DFT-PBE predicts that SnSi4C5 (Imm2, orthorhombic) (-4.5% biaxial strain in (001), no Poisson relaxation) has an average in-plane stress (σ_xx + σ_yy)/2 (tensile > 0) of -24.97 GPa.
DFT-PBEsol predicts that Pt2NiCu3 (Cm) (-3% biaxial strain in the (001) plane) has an average in-plane stress (σ_xx + σ_yy)/2 (tensile > 0) of -13.20 GPa.
rigid-ion Morse (force field) predicts that SnGe2SiO8 (C2) (-3% biaxial strain in the (100) plane) has an average in-plane stress (σ_xx + σ_yy)/2 (tensile > 0) of -0.359 GPa.
DFT-PBE gives copper silver sulfide (AgCuS) (Cmcm, orthorhombic) (-3.6% biaxial strain in (010), no Poisson relaxation) an average in-plane stress (σ_xx + σ_yy)/2 (tensile > 0) of -4.336 GPa.